Computed values

According to HISS, C on O's site with added H near the interface of amorphous Al2O3 on amorphous InGaZnO4 (3.5 Å into the amorphous InGaZnO4 from interface 2) (remark: one site in one model; the glass itself may hold the carrier; the passivant doesn't stay bonded at the defect; includes a wider rearrangement of the stack; an unsure charge correction; the same calculation in HSE06 missed its lab check) has a transition level above valence band of amorphous InGaZnO4 (+7/+5) of 2.95 eV and a transition level above valence band of amorphous InGaZnO4 (+5/+1) of 3.20 eV.
At the hybrid DFT (HSE06) level, an O vacancy with added NH near the interface of amorphous SiO2 on amorphous InGaZnO4 (2.2 Å into the amorphous InGaZnO4 from interface 1) (remark: one site in one model; a metastable level; the glass itself may hold the carrier; includes a wider rearrangement of the stack; this method missed its lab check) shows a transition level above valence band of amorphous InGaZnO4 (+2/+1) of 2.05 eV.